Calculated properties

Q: What does rev-vdW-DF2//r2SCAN+rVV10 give for the etch step (*Ge)2(*GeH)GeF + H2O(g) → (*Ge)2GeF(OH) + *GeH2 (H2O breaking the Ge-Ge dimer bond) on Ge(100)-(2×1), with one H on each dimer atom (1.28 nm² cell) (remark: not checked against measurements)?
A: The ΔE_ads prior to reaction (< 0 when bound) is -0.42 eV.

Task: estimate the RPBE//r2SCAN+rVV10 result for the reaction O-SiH(NMe2)2* + NH3 → O-Si(NH2)(NMe2)2* + H2 (co-reactant's ligand exchange; following O-H* + SiH(NMe2)3 → O-SiH(NMe2)2* + HNMe2; the grafted Si is bonded to one O of the surface) on (101)-oriented alpha-cristobalite SiO₂ with a silanol number of 4.9 OH/nm2 (all single silanols) (lateral cell size 1.63 nm²) (remark: not checked against measurements).
Answer: ΔE_ads of the pre-reaction complex (negative when bound) -0.33 eV, energy of the separated products relative to the separated reactants -0.42 eV, reaction energy from separated reactants to separated products at the most favorable site found -0.43 eV and energy change on going from infinitely separated reactants to surface-bound products, before any desorb 0.42 eV